Within WC, tetragonal Nb3Si2 in P4/mbm, no. 127 (+1.6% biaxial strain in the (100) plane, other dimensions held) is found to have an electronic density of states near the Fermi level (within about 0.2 eV) of 0.701 states/eV per atom.

monoclinic Au2MgSiS3Se in Cm, no. 8 was studied in GGA-PBEsol, where its formation energy from the elements equals -0.5 eV atom⁻¹.

Within HSE06, Sr2GaSiN in P21/m is found to have a theoretical band gap Eg of 0.6 eV.

Within GGA-PBEsol, Na2TlAsO4 in I-42m (on the lattice of Na2TlPO4) is found to have an electron band mass of 0.71 m_0.

Within HSE12, trigonal Li3YAs2 in P-3m1, no. 164 (on the lattice of Li3AcAs2) is found to have an electron band mass of 0.40 m_0.

trigonal Ta4Al2CN in P312, no. 149 was studied in PET-OMat-S (machine-learned potential), where its cell volume per atom equals 14 Å³/atom.

tetragonal VMn2Si in P4/mmm, no. 123 was studied in GGA-PBEsol, where its length of lattice vector a equals 3.917 Å, its lattice constant c equals 2.870 Å, its volumetric mass density equals 7.124 g/cm^3, its mean nearest-neighbour distance equals 2.428 Å, its shortest Mn–X distance (X in the first shell) equals 2.428 Å and its maximum first-shell Mn–neighbour separation r_max equals 2.428 Å.

Nb2Mo2CN3 in P3m1 (-1.2% uniaxial strain along [0001]) was studied in GGA-PBEsol, where its theoretical band gap Eg equals 0.0 eV.

Within HSE06, rhombohedral Ir3Al3Si in R-3m, no. 166 (on the lattice of Co3Al3Si) is found to have an elastic stiffness coefficient c33 of 673.0 GPa, an elastic stiffness coefficient c44 of 145.1 GPa, a Poisson's ratio νH in the Hill approximation of 0.335, an isotropic aggregate VP of 6.968 km/s, a vt (polycrystal) of 3.469 km/s and a Debye temperature from elastic constants of 501.5 K.

Within r²SCAN, orthorhombic BaPbAl4Se4Te4 in C222, no. 21 is found to have a volumetric mass density of 4.807 g/cm^3, a mean nearest-neighbour distance of 2.606 Å, a length of lattice vector a of 6.515 Å, a unit-cell parameter b of 11.76 Å, a lattice constant c of 11.53 Å and an average nearest-neighbor distance at the 8-coordinate Pb site of 3.408 Å.

Within rVV10, rhombohedral Mo2SSeTe2 in R3m, no. 160 is found to have a theoretical direct gap Eg,dir of 0.851 eV.

monoclinic InGaBi2 in C2/m, no. 12 (+2.4% biaxial strain in the (001) plane) was studied in r²SCAN, where its maximum first-shell In–neighbour separation r_max equals 3.846 Å and its relative change in the (001) interplanar spacing equals -2.066 %.

Within WC, tetragonal BeCu2GeS4 in I-4, no. 82 (-1.5% biaxial strain in the (001) plane) is found to have a theoretical direct gap Eg,dir of 1.222 eV.

Within r²SCAN, Ag2CuAu2 in I4mm (on the lattice of Ag2CuIn2) is found to have a theoretical band gap Eg of 0.0 eV.

Within HSE06, orthorhombic CsAuS in Cmcm, no. 63 is found to have a cell volume per atom of 35 Å³/atom.

Within PBEsol+D3(BJ), monoclinic C5H5ClIAs in P2_1/m, no. 11 (at 2 GPa) is found to have a hole eff. mass (directional harmonic avg.) of 2.407 m_0.